Calculated properties

clean MgO(100), ordered monolayer of the carboxylic acid C11H5F17O2 (R-COOH → RCOO* + H*, R = 1H,1H,2H,2H-perfluorodecyl, H* on a surface anion), 2.84 molecules per nm², 1 per cell by r2SCAN+rVV10 on rev-vdW-DF2 geometries (remark: this kind of calculation missed its lab check; such changes were mostly too negative) => Φ_coated − Φ_uncoated (step in E_vac at zero band bending) 2.18 eV
clean rhenium (0001) surface, ordered monolayer of the carboxylic acid C9H18O2 (R-COOH → RCOO* + ½ H2, R = octyl), 3.81 molecules per nm², 1 per cell by BEEF-vdW on rev-vdW-DF2 geometries (remark: this kind of calculation missed its lab check; such changes were mostly too negative) => work function change upon coating -1.54 eV
bare RuO2(110), ordered monolayer of the thiol C18H38S (R-SH → RS* + H*, R = octadecyl, H* on a surface anion), 3.4 molecules per nm², 2 per cell by rev-vdW-DF2 (remark: this kind of calculation missed its lab check; r2SCAN+rVV10's magnetism here may be an artefact; such changes were mostly too negative; without spin, though the layer may be magnetic) => work function change upon coating -0.94 eV
clean (001) surface of monoclinic ZrO₂, ordered monolayer of the phosphonic acid C6H7O3P (R-PO(OH)2 → RPO3H* + H*, R = phenyl, H* on a surface anion), 2.48 molecules per nm², 2 per cell by r2SCAN+rVV10 on rev-vdW-DF2 geometries (remark: this kind of calculation missed its lab check; such changes were mostly too negative; the surface may rebuild to a lower form; protons moved, so the layer isn't quite the equation's product; includes a rearrangement of the surface) => Φ_coated − Φ_uncoated (step in E_vac at zero band bending) -1.99 eV
clean α-Al₂O₃(1-102) surface, ordered monolayer of the thiol C6H6S (R-SH → RS* + H*, R = phenyl, H* on a surface anion), 2.74 molecules per nm², 2 per cell by rev-vdW-DF2 (remark: this kind of calculation missed its lab check; such changes were mostly too negative) => Φ_coated − Φ_uncoated (step in E_vac at zero band bending) 0.00 eV
silanol-terminated alpha-quartz SiO₂(0001) (9.7 OH nm⁻², all geminal), ordered monolayer of the aminosilane C10H16F9NSi (O-H* + R-SiMe2(NMe2) → O-SiMe2R* + HNMe2, R = 1H,1H,2H,2H-perfluorohexyl), 3.25 molecules per nm², 2 per cell by r2SCAN+rVV10 on rev-vdW-DF2 geometries (remark: this kind of calculation missed its lab check; such changes were mostly too negative) => Φ_coated − Φ_uncoated (step in E_vac at zero band bending) 0.38 eV
clean rhodium (111) surface, ordered monolayer of the sulfonic acid C6H6O3S (R-SO3H → RSO3* + ½ H2, R = phenyl), 4.02 molecules per nm², 2 per cell by rev-vdW-DF2 (remark: this kind of calculation missed its lab check; such changes were mostly too negative) => work function change upon coating -2.66 eV
bare Nb(110), ordered monolayer of the phosphonic acid C6H7O3P (R-PO(OH)2 → RPO3H* + ½ H2, R = phenyl), 4.34 molecules per nm², 2 per cell by BEEF-vdW on rev-vdW-DF2 geometries (remark: this kind of calculation missed its lab check; such changes were mostly too negative) => work function change upon coating -2.36 eV
clean NiAl(110), ordered monolayer of the carboxylic acid C7H5F9O2 (R-COOH → RCOO* + ½ H2, R = 1H,1H,2H,2H-perfluorohexyl), 3.46 molecules per nm², 2 per cell by rev-vdW-DF2 (remark: this kind of calculation missed its lab check; such changes were mostly too negative) => work function change upon coating -0.18 eV
bare Cu(110), ordered monolayer of the carboxylic acid C13H26O2 (R-COOH → RCOO* + ½ H2, R = dodecyl), 3.72 molecules per nm², 1 per cell by rev-vdW-DF2 (remark: this kind of calculation missed its lab check; such changes were mostly too negative; a thicker slab binds a little more weakly) => work function change upon coating -0.31 eV
bare rutile GeO2(110), ordered monolayer of the sulfonic acid C10H5F17O3S (R-SO3H → RSO3* + H*, R = 1H,1H,2H,2H-perfluorodecyl, H* on a surface anion), 2.8 molecules per nm², 1 per cell by BEEF-vdW on rev-vdW-DF2 geometries (remark: this kind of calculation missed its lab check; sensitive to the slab's thickness; such changes were mostly too negative) => Φ_coated − Φ_uncoated (step in E_vac at zero band bending) -0.91 eV
clean AlN(10-10), ordered monolayer of the phosphonic acid C12H11O3P (R-PO(OH)2 → RPO3H* + H*, R = biphenyl-4-yl, H* on a surface anion), 4.32 molecules per nm², 2 per cell by optB88-vdW on rev-vdW-DF2 geometries (remark: this kind of calculation missed its lab check; such changes were mostly too negative; protons moved, so the layer isn't quite the equation's product; the molecules pull a cation off the surface, and may etch it) => Φ_coated − Φ_uncoated (step in E_vac at zero band bending) -1.46 eV
clean cobalt (0001) surface, ordered monolayer of the phosphonic acid C7H9O3P (R-PO(OH)2 → RPO3H* + ½ H2, R = benzyl), 4.76 molecules per nm², 2 per cell by rev-vdW-DF2 (remark: this kind of calculation missed its lab check; such changes were mostly too negative) => work function change upon coating -1.54 eV
clean gold (111) surface, ordered monolayer of the alkyne C12H5F17 (R-C≡CH → RCC* + ½ H2, R = 1H,1H,2H,2H-perfluorodecyl), 2.29 molecules per nm², 1 per cell by r2SCAN+rVV10 on rev-vdW-DF2 geometries (remark: this kind of calculation missed its lab check; such changes were mostly too negative; without the herringbone reconstruction) => work function change upon coating -0.61 eV
clean nickel (111) surface, ordered monolayer of the alkyne C12H5F17 (R-C≡CH → RCC* + ½ H2, R = 1H,1H,2H,2H-perfluorodecyl), 2.4 molecules per nm², 1 per cell by optB88-vdW on rev-vdW-DF2 geometries (remark: this kind of calculation missed its lab check; such changes were mostly too negative; noisy by about 0.05 eV) => work function change upon coating -0.79 eV
clean platinum (111) surface, ordered monolayer of the carboxylic acid C12H24O2 (R-COOH → RCOO* + ½ H2, R = undecyl), 4.28 molecules per nm², 2 per cell by BEEF-vdW on rev-vdW-DF2 geometries (remark: this kind of calculation missed its lab check; such changes were mostly too negative) => work function change upon coating -1.82 eV
bare WC(0001), ending in W, ordered monolayer of the thiol C8H18S (R-SH → RS* + ½ H2, R = octyl), 5.47 molecules per nm², 2 per cell by r2SCAN+rVV10 on rev-vdW-DF2 geometries (remark: this kind of calculation missed its lab check; such changes were mostly too negative) => work function change upon coating -2.62 eV
pristine (110) surface of rutile TiO₂, ordered monolayer of the phosphonic acid C12H24F3O3P (R-PO(OH)2 → RPO3H* + H*, R = 12,12,12-trifluorododecyl, H* on a surface anion), 3.49 molecules per nm², 2 per cell by optB88-vdW on rev-vdW-DF2 geometries (remark: this kind of calculation missed its lab check; sensitive to the slab's thickness; such changes were mostly too negative; protons moved, so the layer isn't quite the equation's product) => Φ_coated − Φ_uncoated (step in E_vac at zero band bending) -0.52 eV
clean palladium (111) surface, ordered monolayer of the thiol C6H6S (R-SH → RS* + ½ H2, R = phenyl), 5.09 molecules per nm², 2 per cell by r2SCAN+rVV10 on rev-vdW-DF2 geometries (remark: this kind of calculation missed its lab check; r2SCAN+rVV10's magnetism here may be an artefact; such changes were mostly too negative) => work function change upon coating -2.19 eV
bare rutile SnO2(110), ordered monolayer of the thiol C11H22S (R-SH → RS* + H*, R = undec-10-enyl, H* on a surface anion), 3.11 molecules per nm², 2 per cell by BEEF-vdW on rev-vdW-DF2 geometries (remark: this kind of calculation missed its lab check; sensitive to the slab's thickness; such changes were mostly too negative) => Φ_coated − Φ_uncoated (step in E_vac at zero band bending) -1.14 eV
bare wurtzite ZnO(10-10), ordered monolayer of the carboxylic acid C7HF5O2 (R-COOH → RCOO* + H*, R = pentafluorophenyl, H* on a surface anion), 2.39 molecules per nm², 2 per cell by optB88-vdW on rev-vdW-DF2 geometries (remark: this kind of calculation missed its lab check; such changes were mostly too negative) => Φ_coated − Φ_uncoated (step in E_vac at zero band bending) -0.12 eV
bare Ir(111), ordered monolayer of the phosphonic acid C10H6F17O3P (R-PO(OH)2 → RPO3H* + ½ H2, R = 1H,1H,2H,2H-perfluorodecyl), 2.24 molecules per nm², 1 per cell by rev-vdW-DF2 (remark: this kind of calculation missed its lab check; such changes were mostly too negative) => work function change upon coating -0.91 eV
clean silver (111) surface, ordered monolayer of the carboxylic acid C7H5F9O2 (R-COOH → RCOO* + ½ H2, R = 1H,1H,2H,2H-perfluorohexyl), 2.32 molecules per nm², 1 per cell by rev-vdW-DF2 (remark: this kind of calculation missed its lab check; such changes were mostly too negative) => work function change upon coating -0.44 eV
clean GaN(10-10), ordered monolayer of the carboxylic acid C12H24O3 (R-COOH → RCOO* + H*, R = 11-hydroxyundecyl, H* on a surface anion), 2.43 molecules per nm², 2 per cell by rev-vdW-DF2 (remark: this kind of calculation missed its lab check; such changes were mostly too negative) => Φ_coated − Φ_uncoated (step in E_vac at zero band bending) -1.40 eV
unpassivated (010) face of β-Ga₂O₃, ordered monolayer of C6H6O (R-OH → RO* + H*, R = phenyl, H* on a surface anion), 4.37 molecules per nm², 3 per cell by BEEF-vdW on rev-vdW-DF2 geometries (remark: this kind of calculation missed its lab check; such changes were mostly too negative) => Φ_coated − Φ_uncoated (step in E_vac at zero band bending) -0.83 eV
clean tantalum (110) surface, ordered monolayer of the carboxylic acid C13H23F3O2 (R-COOH → RCOO* + ½ H2, R = 12,12,12-trifluorododecyl), 4.35 molecules per nm², 1 per cell by rev-vdW-DF2 (remark: this kind of calculation missed its lab check; such changes were mostly too negative; a carboxylate has bent over, and binds through its carbon too) => work function change upon coating -0.34 eV
clean TiC(100), ordered monolayer of the phosphonic acid C4H11O3P (R-PO(OH)2 → RPO3H* + ½ H2, R = butyl), 3.06 molecules per nm², 2 per cell by BEEF-vdW on rev-vdW-DF2 geometries (remark: this kind of calculation missed its lab check; such changes were mostly too negative) => work function change upon coating -0.02 eV
clean ruthenium (0001) surface, ordered monolayer of the carboxylic acid C12H22O2 (R-COOH → RCOO* + ½ H2, R = undec-10-enyl), 4.54 molecules per nm², 2 per cell by r2SCAN+rVV10 on rev-vdW-DF2 geometries (remark: this kind of calculation missed its lab check; such changes were mostly too negative) => work function change upon coating -1.44 eV
bare ZrN(100), ordered monolayer of the phosphonic acid C6H7O3P (R-PO(OH)2 → RPO3H* + ½ H2, R = phenyl), 3.82 molecules per nm², 2 per cell by rev-vdW-DF2 (remark: this kind of calculation missed its lab check; such changes were mostly too negative) => work function change upon coating -0.02 eV
bare tetragonal SrTiO3(001), TiO2-ended, ordered monolayer of the sulfonic acid C6H6O3S (R-SO3H → RSO3* + H*, R = phenyl, H* on a surface anion), 2.2 molecules per nm², 2 per cell by r2SCAN+rVV10 on rev-vdW-DF2 geometries (remark: this kind of calculation missed its lab check; such changes were mostly too negative) => Φ_coated − Φ_uncoated (step in E_vac at zero band bending) 0.64 eV
H-capped Si(110) (every first-layer Si bearing a single H), ordered monolayer of the alkene C12H7F17 (Si-H* + R-CH=CH2 → Si-CH2CH2R*, R = 1H,1H,2H,2H-perfluorodecyl), 3.19 molecules per nm², 2 per cell by rev-vdW-DF2 (remark: this kind of calculation missed its lab check; such changes were mostly too negative) => Φ_coated − Φ_uncoated (step in E_vac at zero band bending) 0.61 eV
bare hexagonal La2O3(0001), ordered monolayer of the phosphonic acid C10H6F17O3P (R-PO(OH)2 → RPO3H* + H*, R = 1H,1H,2H,2H-perfluorodecyl, H* on a surface anion), 3.74 molecules per nm², 2 per cell by r2SCAN+rVV10 on rev-vdW-DF2 geometries (remark: this kind of calculation missed its lab check; such changes were mostly too negative; protons moved, so the layer isn't quite the equation's product; includes a rearrangement of the surface) => Φ_coated − Φ_uncoated (step in E_vac at zero band bending) 1.96 eV